First-principles data

* SiHOC(CH3)(CHC(CH3)(O))* → acac* + SiH* on the Ru/Si-terminated (110) surface of CsCl-type RuSi, acac: acetylacetonate: harmonic transition-state theory on RPBE//rev-vdW-DF2 (remark: close to its periodic image, so may depend on the cell's size) 200 °C forward rate constant, log10(k/s⁻¹) 1.9, 300 °C forward rate constant, log10(k/s⁻¹) 3.8, 400 °C forward rate constant, log10(k/s⁻¹) 5.2, log10 of the reverse rate constant in s⁻¹ at 300 °C, per site at unit coverages 6.2
* gas-phase reaction As(NHMe)3 → AsH(NHMe)2 + HN=CH2: transition-state theory on CCSD(T)//PBE0-D3(BJ) (remark: not checked against measurements) log10 of the first-order rate coefficient at the high-pressure limit, in s⁻¹, at 200 °C -11.6, log10 of the first-order rate coefficient at the high-pressure limit, in s⁻¹, at 300 °C -7.3, log10 of the first-order rate coefficient at the high-pressure limit, in s⁻¹, at 400 °C -4.2
* cubic GaAs, F incorporated on the As sublattice (F_As), 1×10²⁰ cm⁻³ neutral defects, fluorine relaxed off-site into a vacancy–interstitial-like configuration: HSE06 (partly with r²SCAN force constants) + T-matrix and Boltzmann transport (remark: the same calculation in r2SCAN missed its lab check) LTC at 300 K with the defect modelled solely by its mass difference ΔM 39.9 W m-1 K-1, κ_L (300 K, defect IFC perturbation only) 19.2 W m-1 K-1
* 2H-AlN, complex formed by O incorporated on the N sublattice and O incorporated on the N sublattice (O_N–O_N), ground-state configuration in each charge state: DD-r²SCAN (remark: the pair may not be bound; not checked against measurements) (2+/0) level relative to the valence band maximum 4.89 eV, pressure coefficient of ε(+2/0) − E_V 20 meV/GPa, pressure coefficient of E_C − ε(+2/0) 24 meV/GPa